Simulation summary

Task: estimate the PBEsol ΔSCF on r2SCAN+rVV10 geometries result for a surface Ta atom (bonded to H and 10 Ta, and to Si of the adsorbate; 0.1 Å above the adsorbate-free surface's top heavy atom) beside the adsorbed product of the step SiH2Cl* → SiH2* + Cl* (earlier: SiH2Cl2 dissociates at its bond to Cl) on bare Ta(110) (coverage 0.81 per nm²) (remark: its lab check passed, but had no case like this; the product may have lower forms).
Answer: Ta 4f7/2 core-level binding energy relative to E$_{F}$ (calibrated against one experimental peak) 21.93 eV and ΔE$_{B}$(Ta 4f7/2) relative to the substrate line 0.36 eV

Q: What does r2SCAN meta-GGA give for polar orthorhombic (Pca21) Hf0.25Zr0.75O2 with Mg on 3.12% of the cation sites and compensating vacancies on 1.56% of the O sites (stress-free, one quasi-random Zr24Hf7MgO63 cell, uniform polarization reversal with oxygen crossing the cation planes, through Pbcm) (remark: not checked against measurements)?
A: The energy barrier to polarisation reversal, ΔE$_{b}$ is 143.5 meV per formula unit, the relative energy of the reversed state (initial state = 0, dopants not redistributed) is 0.2 meV per formula unit and the P$_{s}$ along c (ΔP/2) is 67.2 μC/cm².

Task: estimate the RPBE on rescaled r2SCAN geometries result for a free-standing 2.34 nm thick (110) film of AuAl2 (Fm-3m) (11 atomic layers, 300 K, current along [1-10]) (remark: not checked against measurements).
Answer: Sharvin conductance per width G$_{Sh}$/W at a Fermi-level offset of -0.2 eV 19.6 G₀/nm, Sharvin conductance per width G$_{Sh}$/W at a Fermi-level offset of -0.1 eV 19.4 G₀/nm, Sharvin conductance per width G$_{Sh}$/W at a Fermi-level offset of +0.1 eV 18.9 G₀/nm and Sharvin conductance per width G$_{Sh}$/W at a Fermi-level offset of +0.2 eV 18.5 G₀/nm

Q: What does PBE0-D3(BJ) on r2SCAN+rVV10 geometries give for the reaction Si-H + NH3 → Si-NH2 + H2 of one molecule with one Si-H bond in Si-rich a-SiN:H with 13 at.% H (Si$_{52}$N$_{56}$H$_{16}$ model) (for the bond that gave the lowest TS in the search) (remark: barely checked against measurements; the glass is a bond-switching model; probably about 0.2 eV too low, to judge by coupled cluster on molecules)?
A: The energy barrier relative to the most stable pre-reaction complex at the bond is 1.19 eV.

Q: What does r2SCAN+rVV10//rev-vdW-DF2 give for the reaction H2O2* → 2 OH* on Rh(111) precovered with 1.3 hfac per nm² (1.57 nm² cell, hfac: hexafluoroacetylacetonate) (remark: the same calculation in rev-vdW-DF2 missed its lab check on clean surfaces' barriers; an adsorbed state may be short-lived; the saddle is mainly another motion than the bond's breaking; the slab's lower magnetic state isn't used)?
A: The forward barrier E$_{a}$,fwd, referenced to the adsorbed reactant is 0.00 eV.

Q: What does r2SCAN+rVV10 give for an O dangling bond (backed by two Al) with added H near the interface of amorphous Al2O3 on monolayer WSe2 (1.3 Å into the amorphous Al2O3 from interface 1) (remark: one site in one model; this method missed its lab check)?
A: The length of the O-H bond, charge 0 is 0.974 angstrom, the O-H stretch harmonic vibrational frequency in the 0 charge state is 3629 cm^-1, the anharmonic ν(O-H), q = 0 is 3446 cm^-1, the harmonic O–deuterium stretch wavenumber, q = 0 is 2642 cm^-1 and the O-D stretch frequency including anharmonicity, defect charge 0 is 2545 cm^-1.

Task: estimate the rev-vdW-DF2 result for CH$_{3}$CH(CH$_{3}$)OH(a) → CH$_{3}$CH(CH$_{3}$)O(a) + H(a) on Ru(0001) precovered with 1.3 hexafluoroacetylacetonato ligands/nm² (1.59 nm² cell, hfac: hexafluoroacetylacetonate) (remark: this method missed its lab check on clean surfaces' barriers; the barrier may be too high, as the path starts above the reactants' lowest state; the clean surface's cell may differ in width).
Answer: ΔΔE_TS (covered − clean, each vs. gas phase) -0.14 eV

Task: estimate the collision-limit rate theory on CCSD(T)//ωB97X-D3(BJ) result for the gas-phase reaction Mo(NH$_{2}$)Cl$_{3}$ + NH$_{3}$ → Mo(NH$_{2}$)$_{2}$Cl$_{2}$ + HCl (remark: the same calculation in ωB97M-V missed its lab check on rates; no saddle was found, and the real rate may be far lower; the pair may be trapped as a complex).
Answer: log10 k$_{∞}$ at 100 °C (upper limit, k$_{∞}$ in cm³ molecule⁻¹ s⁻¹) -17.0, log10 k$_{∞}$ at 200 °C (upper limit, k$_{∞}$ in cm³ molecule⁻¹ s⁻¹) -15.4, log10 k$_{∞}$ at 300 °C (upper limit, k$_{∞}$ in cm³ molecule⁻¹ s⁻¹) -14.3 and log10 k$_{∞}$ at 400 °C (upper limit, k$_{∞}$ in cm³ molecule⁻¹ s⁻¹) -13.5

Task: estimate the ωB97X-D3(BJ) result for the transition state of the gas-phase protolysis SiCl2(CH3)(N(CH3)2) + HCl → SiCl3N(CH3)2 + CH4 (singlet-state reaction).
Answer: H···C separation in the nascent bond 1.23 angstrom and Mayer bond order (MBO) of the H–C bond being formed 0.52

Q: What does binary-encounter-Bethe (BEB) theory on Hartree-Fock orbitals with an ωB97M-V threshold give for gaseous GaMe(NCO) (name: (isocyanato)(methyl)gallium) (remark: this method missed its lab check)?
A: The maximum total EI cross section is 9.88 Å².

Task: estimate the PBEsol ΔSCF on r2SCAN+rVV10 geometries result for a Si atom (bonded to 3 H and Si, and to 2 O of the surface) of intact adsorbed Si2H6 on hydroxylated monoclinic ZrO$_{2}$ ($\bar{1}$11) facet with 4.5 μ-OH groups per nm² (surface coverage 0.75 nm⁻²) (remark: its lab check passed, but had no case like this; a bond of the surface opens).
Answer: Si 2p3/2 core-level binding energy (CLBE, from the surface's pre-adsorption vacuum level, aligned to one measured peak) 104.93 eV

Q: What does rev-vdW-DF2 with spin-orbit coupling give for an antiparallel CdCl$_{2}$/SnSe$_{2}$ heterobilayer with AbC AcB stacking (CdCl$_{2}$ on top) (stacking sequence read from the bottom up, capital letters denote anions, lattice-matched by strain) (remark: not checked against measurements)?
A: The valence band edge E$_{v}$ at the zone centre relative to the vacuum above the top surface is -6.017 eV, the projected weight of the highest-energy valence band state on layer 1 from the bottom is 100 %, the projected weight of the highest-energy valence band state on layer 2 from the bottom is 0.00 %, the CBM energy at the M point referenced to the top-surface vacuum level is -5.352 eV, the layer 1 contribution to the CBM (layers counted from the bottom) is 98 % and the layer 2 contribution to the CBM (layers counted from the bottom) is 2 %.